Calculated properties

When the zinc-blende beryllium selenide (110) surface is calculated with DFT-r2SCAN, the ionization potential (IP) is 6.2 eV.
We ran DFT-r2SCAN on the (100) surface plane of calcio-olivine (C2S) and found that its ionization potential (IP) is 4.5 eV.
When the (010) surface of BaAs2 (Pc) is calculated with DFT-r2SCAN, the ionization potential (IP) is 4.2 eV.
When the (010) surface of Li4CdO3 (Imm2) is calculated with DFT-r2SCAN, the ionization potential (IP) is 4.1 eV.